Calculated properties

r²SCAN-D4//ωB97X-D3(BJ) predicts that the gas-phase ion-pair formation e⁻ + tBuNH2 → tBu⁺ + NH2⁻ + e⁻ (parent molecule: tert-butylamine) (remark: not checked against measurements) has a thermochemical threshold at 0 K of 9.43 eV.
B2GP-PLYP-D3(BJ)//ωB97X-D3(BJ) gives the gas-phase dissociative electron attachment e⁻ + GaCl2(NEt2) → GaCl2 + NEt2⁻ (remark: not checked against measurements) a thermochemical threshold at 0 K of 2.58 eV.
ωB97M-V//ωB97X-D3(BJ) gives FeI(CO)3⁺ formation from gas-phase FeI2(CO)3 (e⁻ + FeI2(CO)3 → FeI(CO)3⁺ + I + 2e⁻) (remark: not checked against measurements; a ground state's spin is unsure) a thermochemical threshold at 0 K of 9.15 eV.
ωB97M-V//ωB97X-D3(BJ) gives the polar dissociation of an isolated TiF4(NH3) molecule to TiF4⁻ and NH3⁺ by electron impact (remark: not checked against measurements) a thermochemical threshold at 0 K of 9.11 eV.
PBE0-D3(BJ)//ωB97X-D3(BJ) predicts that the gas-phase dissociative electron attachment e⁻ + SiF3(NEtMe) → SiF2(NEtMe) + F⁻ (remark: not checked against measurements) has a thermochemical threshold at 0 K of 3.49 eV.
r²SCAN-D4//ωB97X-D3(BJ) predicts that electron-impact ion-pair formation from gas-phase CF3CH2CF3 yielding rearranged CF3CH2⁺ and the CF3⁻ anion (parent molecule: 1,1,1,3,3,3-hexafluoropropane) (remark: not checked against measurements) has a thermochemical threshold at 0 K of 11.35 eV.
r²SCAN-D4//ωB97X-D3(BJ) gives the gas-phase ion-pair formation e⁻ + GaOBr → GaBr⁺ + O⁻ + e⁻ (remark: not checked against measurements) a thermochemical threshold at 0 K of 11.36 eV.
ωB97M-V//ωB97X-D3(BJ) predicts that the gas-phase ion-pair formation e⁻ + BCl(NEt2) → BCl⁻ + NEt2⁺ (rearranged) + e⁻ (remark: not checked against measurements) has a thermochemical threshold at 0 K of 8.74 eV.